First-principles data

formula, case, method, remark, electron affinity [eV]
BiSbSe₃, "2D sheet, isotropic in-plane strain of +2.4%", DFT-PBEsol, -, 5.4
Zr2N2ClBr, sheet, DFT-r2SCAN, doubtful, 4.5
BrLi, "2D sheet, isotropic in-plane strain of +3.2%", DFT-PBEsol, -, 2.1
ordered Hg₀.₅Zn₀.₅Cl₂, 2D sheet, HSE06@PBE, -, 4.6
ZrSn3S8, "sheet, +1.2% biaxial strain in its plane", DFT-PBE, -, 6.1
GeP, "2D sheet, isotropic in-plane strain of -1%", DFT-r2SCAN, -, 3.9
Bi₃SbTe₆, 2D sheet, optB86b-vdW, -, 4.6
HfS₂, "2D sheet, isotropic in-plane strain of +0.75%", DFT-PBE, -, 5.1